## LaMg3Ca2 (P4/mmm), Sr-for-La substitution (Sr_La), on 1 of 4 sublattice sites
HSE results
density of states N(E) averaged over approximately EF ± 0.4 eV: 0.764 states/eV per atom

## Sr4PbS5 (I4/mmm), (100) surface, 8.4 Å film
HSE results
computed band-gap energy: 2.6 eV